With HSE06 + SOC, we obtain for conduction electrons in BaYAuTe₂Se (space group Cmcm) a maximum power factor divided by relaxation time at 600 K with a Seebeck coefficient magnitude of at least 100 μV/K of 12 ×10¹⁰ W/(m K² s).
Calculations on geikielite (MgTiO₃) (space group R3̄) with r²SCAN yield a specific heat (300 K) of 0.770 J/g·K.
With r²SCAN, we obtain for ThRhGa (space group P6̄2m) a bulk resistivity at room temperature of 49.0 micro-ohm cm.
Calculations on LaMgAuP₂ (space group P3m1) with r²SCAN + SOC (remark: The undoped crystal's own electrons and holes change the coefficient by 10 μV/K or more up to 10¹⁸ per cm³ at 600 K and up to 10¹⁹ at 900 K, and the second set's often at heavier doping and lower temperature too. Those values hang on the gap, and on giving electrons and holes the same relaxation time. r2SCAN usually makes a gap too narrow. HSE06 gives these bands a gap of 0.81 eV) yield a σ/τ at zero doping and T = 300 K of 4.9e-05 ×10¹⁸ per Ω m s, a σ/τ at zero doping and T = 600 K of 0.033 ×10¹⁸ per Ω m s and a σ/τ at zero doping and T = 900 K of 0.37 ×10¹⁸ per Ω m s.